Calculated properties

the gas-phase dissociative electron attachment e⁻ + SnMe(OMe) → Sn(OMe) + CH3⁻ | CCSD(T)//ωB97X-D3(BJ) (remark: not checked against measurements) | thermodynamic threshold (T = 0 K): 2.44 eV
a C vacancy near the interface of SiO2 on 4H-SiC(11-20), 0.8 Å into the 4H-SiC from interface 2, at a site bonded to 1 O + 3 Si | HSE06 (remark: one site in one model; a charge may be bound only by the small cell; an unsure charge correction; this method missed its lab check) | effective U for charge state -2: -2.80 eV
gaseous GaCl3(PMe3)⁻, doublet, anion of: trichloro(trimethylphosphine)gallium | ωB97X-D3(BJ) | zero-point vibrational energy: 3.212 eV
O⁻ formation from gaseous BOI by electron-induced ion-pair dissociation, leaving BI⁺ | PBE0-D3(BJ)//ωB97X-D3(BJ) (remark: not checked against measurements) | thermodynamic threshold (T = 0 K): 16.19 eV
adsorbed CH3CN on Ni–Si-terminated NiSi(010) (lattice constants ordered b < a < c) | rev-vdW-DF2 (remark: this method missed its lab check) | ΔE_ads (negative for stable adsorption): -1.73 eV | reaction energy to form it from the gases CH4, NH3 and H2: 1.67 eV
gaseous InMe3(NH3)⁺, doublet, cation of: amminetrimethylindium | ωB97X-D3(BJ) | maximum Hirshfeld spin on an individual methyl ligand: 0.80 | ammine ligand spin population (Hirshfeld): 0.00
asymmetric 40.5° grain boundary (5 -14 3)/(-5 -13 6) (Σ23) in fcc Cu | r2SCAN | largest interstitial void radius (void center to nearest nucleus): 2.00 Å
polar orthorhombic (Pca21) HfO2 with Ce on 6.25% of the cation sites, clamped to the polar phase's (001) plane at -2% biaxial strain, in its own lowest orientation, one quasi-random Hf30Ce2O64 cell | LDA (remark: not checked against measurements) | pseudocubic short-axis length: 4.906 Å | intermediate-length cell edge in the pseudocubic setting: 5.096 Å | longest pseudocubic lattice constant: 5.221 Å
unimolecular decomposition of GeH2(GeH3)(g) to GeH(GeH3)(g) and H(g) | r2SCAN-D4//ωB97X-D3(BJ) (remark: not checked against measurements) | bond dissociation energy at 0 K: 2.64 eV
bond cleavage in MoO2(NH2)Cl* yielding MoO2(NH2)* and Cl* on the Mo/N-terminated (001) facet of β-phase Mo2N | r2SCAN+rVV10//rev-vdW-DF2 (remark: this method puts whole depositions too far uphill) | reaction energy for separately adsorbed reactants and products: 0.54 eV
ZrO2 (zirconia) (space group Pca2_1, No. 29), Cr_{Zr} | HSE06 | nearest-neighbour Cr–O distance, charge state -1: 1.95 Å | off-centre displacement of the Cr atom at charge -1: 0.30 Å | nearest-neighbour Cr–O distance, charge state -2: 2.05 Å | off-centre displacement of the Cr atom at charge -2: 0.20 Å
alpha-alumina (space group R-3c, No. 167), Cl_{O}-F_{O}, charge 0, atom: Cl with 4 Al at 2.18 to 2.34 Å, 9 O at 2.65 to 2.81 Å and 1 F at 2.67 Å, part of the defect | r2SCAN ΔSCF (remark: such values missed their lab check, which had only other elements) | Cl 2p core-level binding energy shift relative to substitutional Cl on the O site in charge state +1: -0.55 eV | initial-state term of ΔE_B(Cl 2p) (reference: Cl on the O site, defect charge +1): -0.38 eV | final-state contribution to the Cl 2p core-level shift relative to Cl on the O site in charge state +1: -0.17 eV
amorphous InGaZnO4 (a-InGaZnO4), O atom (bonded to 1 In and 3 Zn; 3.86 Å from the defect) at an O vacancy holding one H (charge -1; as H on metal; the missing O was bonded to 1 Ga and 2 Zn; nearest metals Ga at 1.7 Å, Zn at 1.9 Å, Zn at 2.1 Å, Ga at 3.2 Å and Ga at 3.6 Å) | r2SCAN (remark: such values missed their lab check; a learned potential made the glass; it may ionize in a larger cell; metals trap two of the electrons, and in HSE06 such forms are almost never as stable as charge +1) | C_Q(¹⁷O): -2.49 MHz | η_Q: 0.76
wz-Al0.75Sc0.25N with a cation-site Gd concentration of 12.5%, zero pressure, single Al30Sc12Gd6N48 SQS realization, lowest switching path found with all atoms free to move independently, 48 f.u. | r2SCAN+rVV10 (remark: not checked against measurements) | energy barrier for polarization reversal: 49.3 meV per formula unit
Ru(cyclo[CCHCHCHCH]) adsorbed on Ru(0001) precovered with 3.9 CN per nm², 1.02 nm² cell | RPBE//rev-vdW-DF2 (remark: the same calculation in rev-vdW-DF2 missed its lab check on clean surfaces) | E_f [reference phases: Ru(s), CH4(g), H2(g)]: 6.92 eV
amorphous In-Ga-Zn oxide (In:Ga:Zn = 4:2:3), O atom (bonded to 4 In; 2.70 Å from the defect) at an O vacancy holding one H (charge +1; as H on metal; the missing O was bonded to 3 In and 1 Zn; nearest metals In at 2.1 Å, In at 2.3 Å, Zn at 2.4 Å, In at 2.7 Å and Zn at 3.1 Å) | LAK on r2SCAN geometries (remark: such values missed their lab check; a learned potential made the glass) | C_Q(¹⁷O): -3.69 MHz